## Ga2IrO6 (P2_12_12)
r²SCAN results
net magnetization: 0.00 μ_B/atom

## Cr5B3 (I4/mcm)
r²SCAN results
G: 216 GPa
Young's modulus: 526 GPa

## GaSbSe (Pm)
r²SCAN results
bulk modulus B0: 25 GPa

## GaZr2MoN5 (P-1)
r²SCAN results
density ρ: 6.37 g/cm³
energy above the convex hull of competing phases: 125 meV per atom
E_coh: 5.97 eV per atom
density of states at the Fermi energy: 0.12 per eV per atom

## Hf2VN4 (Pnma)
r²SCAN results
formation enthalpy: -1.52 eV per atom

## ScGe3N5 (P2_1/m)
r²SCAN results
density ρ: 4.84 g/cm³
energy above the convex hull of competing phases: 60 meV per atom
E_coh: 4.95 eV per atom

## VSbF8 (P-1)
r²SCAN+U results
density ρ: 3.64 g/cm³
energy above the convex hull of competing phases: -1 meV per atom

## corundum-type rhodium sesquioxide
r²SCAN results
net magnetization: 0.00 μ_B/atom

## V3Te2 (I4/mmm)
r²SCAN+rVV10 results
density ρ: 6.83 g/cm³
energy above the convex hull of competing phases: 247 meV per atom
E_coh: 4.22 eV per atom
density of states at the Fermi energy: 0.42 per eV per atom

## Mn2Co4SiP (113) (P4/mmm)
r²SCAN results
surface formation energy: 2.22 J/m2

## W5Si2 (P4/nmm)
r²SCAN results
density ρ: 15.60 g/cm³
energy above the convex hull of competing phases: 5 meV per atom
density of states at the Fermi energy: 0.31 per eV per atom

## MoNiP (P4/nmm)
r²SCAN results
net magnetization: 0.00 μ_B/atom